DFT results

HSE06 gives the Ca2BN2F (001) surface (Pnma, No. 62) (film thickness 14.9 Å) a computed bandgap energy of 3.50 eV. PBEsol predicts that Ra2TeF2 (I4/mmm) (remark: doubtful) has an orientationally averaged effective hole mass (harmonic average) of 0.590 m₀. HSE06 gives a freestanding sheet of Mo3S2SeTe3 (Cm, No. 8) (2-layer) (remark: doubtful) an electron affinity of 4.61 eV. optPBE-vdW gives a Hg substitutional on Zn (site 1 of 3) in MgLa2Pt3Zn4 (C222, No. 21) (1/12 substitution) a DOS near EF (about ±0.4 eV) of 0.525 states/eV per atom. HSE06+SOC gives beta-silicon nitride a computed maximum gap around the Fermi energy of 5.849 eV and a computed highest occupied to lowest unoccupied eigenvalue gap of 5.849 eV. When Si3N4 (amorphous) is measured, the band gap is 5.0 eV (approximate value). PET-OMat-S (machine-learned potential) gives Pt2PdTe6 (P-31m, No. 162) (remark: doubtful: it includes the strain energy of another functional's geometry) an E_form of -0.39 eV per atom. PBEsol predicts that the (11-20) surface of CsReF6 (R-3) (8.0 Å film) has an E_surf of 0.07 J/m^2. SCAN gives K2CdGeS4 (I-42m, No. 121) (remark: doubtful) an orientationally averaged effective hole mass (harmonic average) of 0.968 m₀. PBEsol predicts that B5P2AsBi2 (P1, No. 1) has an effective mass of electrons of 0.27 m₀. PET-OMat-S (machine-learned potential) predicts that a Hf substitutional on Zr in ZrHg (P4/mmm, No. 123) (1/16 substitution) has a substitution energy E_sub of 0.30 eV. r2SCAN gives Pb substituting for Ni in B20 NiSi (P213) (25% Pb) a mean distance between the dopant and its 7 nearest neighbours of 3.098 Å and a lattice volume change on a per-atom basis of 38.98 %. r2SCAN gives a Zn substitutional on Si in pentatitanium trisilicide (P6_3/mcm, No. 193) (1/18 substitution) a DOS near EF (about ±0.4 eV) of 0.641 states/eV per atom.